Simulation summary

Within r2SCAN with spin-orbit coupling, BaGa2As2 (space group P2/m) (temperature: 600, doping: 19) is found to have a conductivity mass with 10¹⁹ electrons per cm³ at 600 K of 0.29 mₑ, a peak power factor with electrons at 600 K for 10 fs of 23.0 μW/(cm K²), a peak power factor with electrons at 600 K for 10 fs along the best axis of 53.4 μW/(cm K²), a conductivity mass with 10¹⁹ holes per cm³ at 600 K of 0.29 mₑ, a peak power factor with holes at 600 K for 10 fs of 6.7 μW/(cm K²) and a peak power factor with holes at 600 K for 10 fs along the best axis of 11.1 μW/(cm K²). Lu₃Au₃Sb₄ (lutetium gold antimonide) (space group I-43d) (temperature: 600, doping: 19) was studied in r2SCAN meta-GGA, where its conductivity mass with 10¹⁹ electrons per cm³ at 600 K equals 0.30 mₑ, its complexity factor with 10¹⁹ electrons per cm³ at 600 K equals 6.1, its peak power factor with electrons at 600 K for 10 fs equals 36.6 μW/(cm K²), its peak power factor with electrons at 600 K for 10 fs along the best axis equals 36.6 μW/(cm K²), its ratio of the best axis's peak power factor with electrons at 600 K to the worst axis's at that doping equals 1.0 and its conductivity mass with 10¹⁹ holes per cm³ at 600 K equals 1.04 mₑ.